Relaxed structures from a DFT study of RuCp2 adsorbed on bare Ru(0001)

They can include metastable forms and reference structures, such as a clean host or a free molecule. Learned potentials proposed many of the starting structures, and made any amorphous part.

A slab (C10H10Ru65), relaxed in r2SCAN+rVV10 with the first 32 atoms held:
85
Lattice="10.788 0 0 -5.394 9.3427 0 0 0 27" pbc="T T F"
Ru 0 1.557 5
Ru 2.697 1.557 5
Ru 5.394 1.557 5
Ru 8.091 1.557 5
Ru -1.349 3.893 5
Ru 1.349 3.893 5
Ru 4.045 3.893 5
Ru 6.743 3.893 5
Ru -2.697 6.229 5
Ru 0 6.229 5
Ru 2.697 6.229 5
Ru 5.394 6.229 5
Ru -4.045 8.564 5
Ru -1.349 8.564 5
Ru 1.349 8.564 5
Ru 4.045 8.564 5
Ru 1.349 0.779 7.126
Ru 4.045 0.779 7.126
Ru 6.743 0.779 7.126
Ru 9.44 0.779 7.126
Ru 0 3.114 7.126
Ru 2.697 3.114 7.126
Ru 5.394 3.114 7.126
Ru 8.091 3.114 7.126
Ru -1.349 5.45 7.126
Ru 1.349 5.45 7.126
Ru 4.045 5.45 7.126
Ru 6.743 5.45 7.126
Ru -2.697 7.786 7.126
Ru 0 7.786 7.126
Ru 2.697 7.786 7.126
Ru 5.394 7.786 7.126
Ru 0.002 1.551 9.25
Ru 5.395 1.563 9.241
Ru -1.346 3.884 9.249
Ru 1.353 3.886 9.24
Ru 4.052 3.889 9.248
Ru 6.752 3.886 9.244
Ru -2.691 6.236 9.238
Ru 2.707 6.223 9.247
Ru 5.4 6.224 9.235
Ru 1.361 8.55 9.245
Ru -4.029 8.553 9.24
Ru -1.324 8.571 9.23
Ru 4.055 8.563 9.245
Ru 2.699 1.544 9.256
Ru 8.105 1.556 9.264
Ru -0.005 6.221 9.255
Ru 1.346 0.803 11.295
Ru 6.752 0.776 11.301
Ru 9.429 0.796 11.291
Ru 4.031 0.862 11.318
Ru 0.006 3.118 11.297
Ru 2.7 3.097 11.29
Ru 5.385 3.09 11.278
Ru 8.108 3.088 11.291
Ru -1.328 5.42 11.292
Ru 4.027 5.432 11.289
Ru 1.338 5.456 11.291
Ru 0.063 7.72 11.312
Ru 2.676 7.788 11.276
Ru 6.73 5.408 11.385
Ru -2.687 7.788 11.394
Ru 5.359 7.786 11.383
C 7.306 5.957 13.44
C -3.296 7.433 13.409
C 6.121 8.011 13.44
Ru -1.218 8.629 13.398
C 5.907 5.666 13.456
C 5.168 6.946 13.456
H 6.801 0.834 13.582
H -2.724 5.299 13.848
H -4.857 8.998 13.846
H 5.484 4.758 13.869
H 4.172 7.036 13.872
C 5.991 0.344 14.124
H -2.678 7.793 14.288
H 1.363 7.595 14.386
H 4.535 2.016 14.461
C 0.618 8.34 14.617
C 4.831 0.997 14.656
C 4.156 0.067 15.485
C -0.508 8.172 15.46
H 3.237 0.251 16.021
H -0.781 7.262 15.974

A slab (C10H10Ru65), relaxed in r2SCAN+rVV10 with the first 32 atoms held:
85
Lattice="10.788 0 0 -5.394 9.3427 0 0 0 27" pbc="T T F"
Ru 0 1.557 5
Ru 2.697 1.557 5
Ru 5.394 1.557 5
Ru 8.091 1.557 5
Ru -1.349 3.893 5
Ru 1.349 3.893 5
Ru 4.045 3.893 5
Ru 6.743 3.893 5
Ru -2.697 6.229 5
Ru 0 6.229 5
Ru 2.697 6.229 5
Ru 5.394 6.229 5
Ru -4.045 8.564 5
Ru -1.349 8.564 5
Ru 1.349 8.564 5
Ru 4.045 8.564 5
Ru 1.349 0.779 7.126
Ru 4.045 0.779 7.126
Ru 6.743 0.779 7.126
Ru 9.44 0.779 7.126
Ru 0 3.114 7.126
Ru 2.697 3.114 7.126
Ru 5.394 3.114 7.126
Ru 8.091 3.114 7.126
Ru -1.349 5.45 7.126
Ru 1.349 5.45 7.126
Ru 4.045 5.45 7.126
Ru 6.743 5.45 7.126
Ru -2.697 7.786 7.126
Ru 0 7.786 7.126
Ru 2.697 7.786 7.126
Ru 5.394 7.786 7.126
Ru 0.008 1.548 9.25
Ru 5.4 1.556 9.236
Ru 8.096 1.555 9.249
Ru 4.059 3.889 9.245
Ru 6.743 3.894 9.244
Ru -2.683 6.23 9.229
Ru 2.698 6.229 9.231
Ru 5.401 6.215 9.231
Ru -4.028 8.564 9.236
Ru -1.344 8.557 9.224
Ru 1.357 8.558 9.226
Ru 4.042 8.566 9.236
Ru 2.709 1.556 9.25
Ru -1.334 3.894 9.256
Ru 1.352 3.892 9.257
Ru 0.009 6.22 9.261
Ru 1.323 0.771 11.289
Ru 9.47 0.769 11.289
Ru 0.005 3.106 11.294
Ru 2.668 3.116 11.292
Ru 8.13 3.125 11.29
Ru 4.059 5.444 11.307
Ru 6.733 5.446 11.31
Ru -1.341 5.454 11.293
Ru 1.35 5.454 11.293
Ru -2.709 7.77 11.271
Ru 0.002 7.781 11.286
Ru 2.715 7.774 11.27
Ru 5.396 7.789 11.282
Ru 4.018 0.774 11.377
Ru 6.777 0.777 11.368
Ru 5.399 3.196 11.493
C 4.679 0.026 13.447
C 6.148 0.037 13.446
C 5.397 2.291 13.427
C 4.218 1.381 13.459
C 6.588 1.397 13.454
Ru 5.406 4.671 13.545
H 5.438 7.684 13.612
H -1.288 8.531 13.824
H 1.34 8.55 13.821
H 3.273 1.688 13.891
H 7.534 1.72 13.872
C 5.418 6.77 14.2
H 5.395 2.993 14.336
H -3.194 6.346 14.538
H 3.223 6.394 14.468
C 4.24 6.129 14.709
C 6.564 6.104 14.746
C 4.659 5.094 15.586
C 6.093 5.078 15.609
H 4.008 4.413 16.114
H 6.712 4.384 16.159

A slab (C10H10Ru65), relaxed in rev-vdW-DF2 with the first 32 atoms held:
85
Lattice="10.8452 0 0 -5.4226 9.3922 0 0 0 27.1431" pbc="T T F"
Ru 0 1.565 5.026
Ru 2.711 1.565 5.026
Ru 5.423 1.565 5.026
Ru 8.134 1.565 5.026
Ru -1.356 3.914 5.026
Ru 1.356 3.914 5.026
Ru 4.066 3.914 5.026
Ru 6.779 3.914 5.026
Ru -2.711 6.262 5.026
Ru 0 6.262 5.026
Ru 2.711 6.262 5.026
Ru 5.423 6.262 5.026
Ru -4.066 8.609 5.026
Ru -1.356 8.609 5.026
Ru 1.356 8.609 5.026
Ru 4.066 8.609 5.026
Ru 1.356 0.783 7.164
Ru 4.066 0.783 7.164
Ru 6.779 0.783 7.164
Ru 9.49 0.783 7.164
Ru 0 3.131 7.164
Ru 2.711 3.131 7.164
Ru 5.423 3.131 7.164
Ru 8.134 3.131 7.164
Ru -1.356 5.479 7.164
Ru 1.356 5.479 7.164
Ru 4.066 5.479 7.164
Ru 6.779 5.479 7.164
Ru -2.711 7.827 7.164
Ru 0 7.827 7.164
Ru 2.711 7.827 7.164
Ru 5.423 7.827 7.164
Ru 0.002 1.56 9.297
Ru 2.712 1.554 9.301
Ru 5.422 1.573 9.289
Ru 8.147 1.565 9.311
Ru -1.354 3.907 9.297
Ru 1.359 3.907 9.289
Ru 4.073 3.91 9.294
Ru 6.786 3.908 9.293
Ru -2.705 6.269 9.288
Ru -0.006 6.255 9.301
Ru 2.72 6.257 9.294
Ru 5.428 6.258 9.284
Ru -4.051 8.6 9.29
Ru -1.333 8.616 9.278
Ru 1.367 8.595 9.292
Ru 4.075 8.608 9.294
Ru 5.415 3.106 11.34
Ru 4.045 5.46 11.349
Ru 2.689 7.83 11.339
Ru 1.353 0.81 11.357
Ru 6.789 0.782 11.358
Ru 9.478 0.799 11.352
Ru 4.054 0.862 11.376
Ru 0.006 3.135 11.358
Ru 2.713 3.116 11.351
Ru 8.148 3.107 11.352
Ru -1.334 5.45 11.355
Ru 6.766 5.439 11.443
Ru 1.346 5.484 11.352
Ru 0.061 7.766 11.375
Ru 5.389 7.828 11.442
Ru -2.7 7.831 11.452
C 5.941 5.701 13.524
C 7.346 5.991 13.505
C 5.201 6.984 13.525
C -3.313 7.472 13.47
C 6.158 8.053 13.505
Ru -1.227 8.679 13.465
H 6.857 0.785 13.67
H 5.517 4.788 13.945
H -2.736 5.33 13.919
H 4.2 7.075 13.947
H -4.877 9.046 13.917
C 6.02 0.328 14.215
H -2.687 7.832 14.356
H 4.592 2.051 14.476
H 1.318 7.61 14.552
C 4.86 1.023 14.704
C 0.578 8.382 14.743
C 4.143 0.129 15.545
C -0.575 8.263 15.568
H 3.212 0.351 16.062
H -0.881 7.369 16.108

A slab (C10H10Ru65), relaxed in vdW-DF2 with the first 32 atoms held:
85
Lattice="11.1785 0 0 -5.5893 9.6809 0 0 0 27.9774" pbc="T T F"
Ru 0 1.613 5.181
Ru 2.795 1.613 5.181
Ru 5.589 1.613 5.181
Ru 8.384 1.613 5.181
Ru -1.398 4.034 5.181
Ru 1.398 4.034 5.181
Ru 4.191 4.034 5.181
Ru 6.987 4.034 5.181
Ru -2.795 6.455 5.181
Ru 0 6.455 5.181
Ru 2.795 6.455 5.181
Ru 5.589 6.455 5.181
Ru -4.191 8.874 5.181
Ru -1.398 8.874 5.181
Ru 1.398 8.874 5.181
Ru 4.191 8.874 5.181
Ru 1.398 0.807 7.384
Ru 4.191 0.807 7.384
Ru 6.987 0.807 7.384
Ru 9.782 0.807 7.384
Ru 0 3.227 7.384
Ru 2.795 3.227 7.384
Ru 5.589 3.227 7.384
Ru 8.384 3.227 7.384
Ru -1.398 5.647 7.384
Ru 1.398 5.647 7.384
Ru 4.191 5.647 7.384
Ru 6.987 5.647 7.384
Ru -2.795 8.068 7.384
Ru 0 8.068 7.384
Ru 2.795 8.068 7.384
Ru 5.589 8.068 7.384
Ru 2.781 1.61 9.544
Ru -0.006 6.432 9.54
Ru 0.001 1.611 9.577
Ru 5.59 1.605 9.588
Ru 8.401 1.617 9.573
Ru -1.396 4.024 9.578
Ru 1.409 4.032 9.572
Ru 4.194 4.028 9.57
Ru 6.998 4.034 9.581
Ru 2.796 6.45 9.57
Ru 5.59 6.448 9.562
Ru -2.778 6.469 9.598
Ru -4.166 8.873 9.602
Ru -1.39 8.87 9.62
Ru 1.393 8.868 9.59
Ru 4.204 8.875 9.584
Ru 9.757 0.828 11.686
Ru 1.401 0.864 11.683
Ru 0.006 3.232 11.701
Ru 2.811 3.213 11.699
Ru 5.586 3.227 11.685
Ru 8.391 3.189 11.688
Ru -1.346 5.615 11.681
Ru 4.151 5.619 11.687
Ru 6.993 5.643 11.729
Ru 1.395 5.669 11.699
Ru 2.789 8.06 11.683
Ru 5.594 8.069 11.731
Ru 7.006 0.82 11.751
Ru 4.178 0.972 11.782
Ru 0.134 7.968 11.789
Ru -2.807 8.062 11.853
Ru -0.386 9.443 13.672
C 6.994 5.92 14.046
C 5.698 6.541 14.035
C 5.855 7.967 14.055
H 4.761 6.019 14.194
C -3.205 6.994 14.16
C -3.892 8.233 14.165
H 7.175 4.908 14.378
H -2.171 6.845 14.423
H 5.09 8.656 14.381
H -3.474 9.187 14.44
H 6.283 2.178 15.169
H 2.242 9.649 15.159
C 5.951 1.178 15.395
C 1.189 9.675 15.384
C 4.633 0.79 15.765
H 0.698 7.54 15.843
C 0.376 8.566 15.761
H 3.78 1.443 15.855
C -0.954 9.051 15.96
H -1.805 8.455 16.247
